{"compound": "monoclinic InGaAl₂O₆", "space_group": "#8", "method": "DFT (PBE)", "remark": "doubtful: it includes the strain energy of another functional's geometry", "mixing energy relative to GaAlO₃ and InAlO₃ in the C2/m structure [meV atom⁻¹]": 31.61}